First-principles data

BN [F-43m], Mn on B's site
functional: HSE06
nearest-neighbour Mn–N distance, charge state +2: 1.72 Å
off-centre displacement of the Mn atom at charge +2: 0.02 Å
nearest-neighbour Mn–N distance, charge state +1: 1.74 Å
off-centre displacement of the Mn atom at charge +1: 0.01 Å
nearest-neighbour Mn–N distance, charge state 0: 1.78 Å
off-centre displacement of the Mn atom at charge 0: 0.00 Å